{"compound": "Y2Au3In", "space_group": "Fmmm", "method": "r2SCAN meta-GGA", "ρ × λ (worst axis) [×10⁻¹⁶ Ω m²]": 19.6}
{"compound": "Rh4GaSb", "space_group": "Cmcm", "system": "121Sb Mössbauer spectrum", "method": "r2SCAN meta-GGA", "Sb Mössbauer isomer shift with respect to InSb [mm/s]": 2.35, "signed quadrupole coupling constant (QCC) of Sb [mm/s]": -8.54, "electric field gradient V_zz at Sb [×10²¹ V/m²]": 19.5, "quadrupole asymmetry parameter for antimony": 0.27}
{"compound": "YbMoO4Cl", "space_group": "P-1", "method": "r2SCAN shifted to the HSE06 gap", "refractive index n (λ → ∞)": 1.88, "high-frequency relative permittivity": 3.55, "index of refraction at 589 nm": 1.92, "birefringence in the long-wavelength limit": 0.100, "Δn at 589 nm": 0.120, "constringence": 28}
{"compound": "Hf6Ir7Al16", "space_group": "Fm-3m", "method": "r2SCAN meta-GGA", "cell volume per atom [Å^3/atom]": 15.8}
{"compound": "monoclinic CoIr", "space_group": "C2/m, monoclinic", "method": "r2SCAN meta-GGA", "C46 [GPa]": 4.9}
{"compound": "tetragonal MgTiCu4", "space_group": "P4/mmm, tetragonal", "method": "r2SCAN meta-GGA", "intraband plasma frequency [eV]": 3.76, "rms electron group velocity at E_F [×10⁵ m/s]": 4.10, "ρ_0λ product [×10⁻¹⁶ Ω m²]": 15.3, "minimum plasma energy ħω_p [eV]": 2.36, "ω_p,max [eV]": 4.30, "resistivity–mean free path product along the best axis [×10⁻¹⁶ Ω m²]": 11.9}
{"compound": "BaNbV2O8", "space_group": "P-3m1", "method": "r2SCAN+U", "average QTAIM charge of Ba [e]": 1.69, "average QTAIM charge of Nb [e]": 2.81, "average QTAIM charge of V [e]": 2.24, "average QTAIM charge of O [e]": -1.12}
{"compound": "Sr3Zn2O4Cl2", "space_group": "I4/mmm", "method": "r2SCAN meta-GGA", "electric field gradient V_zz at Zn [×10²¹ V/m²]": 16.4, "quadrupole asymmetry parameter for zinc": 0.00, "magnitude of e²qQ/h at the Zn site [MHz]": 48.5, "maximum zinc nuclear quadrupole resonance (NQR) frequency [MHz]": 14.6, "electric field gradient V_zz at O [×10²¹ V/m²]": 6.84, "quadrupole asymmetry parameter for oxygen": 0.65}